Computed values

We ran r²SCAN+rVV10//rev-vdW-DF2 on the reaction Ru(Me-amd)2(CO)2* + H* → Ru(Me-amd)(CO)2* + HMe-amd* on Ru(10-11) (HMe-amd: N,N'-dimethylacetamidine, Me-amd: N,N'-dimethylacetamidinate) (remark: this method puts whole depositions too far uphill) and found that its reaction energy (each species adsorbed separately) is -0.71 eV.